{"compound": "Sr23MgZr4O32", "space_group": "Cm", "system": "NM calculation", "method": "DFT (r2SCAN)", "formation enthalpy [eV per atom]": -3.13}
{"compound": "BiGaO3", "space_group": "Pcca", "system": "(010) surface", "method": "band alignment (HSE06, as a correction to r²SCAN)", "barrier height for electron injection from GaAs (HSE06) [eV]": 1.73, "valence-band discontinuity ΔEv seen by holes from GaAs (HSE06 hybrid functional) [eV]": 0.00, "minimum carrier injection barrier from GaAs at the lowest-energy surface in HSE06 [eV]": 0.00}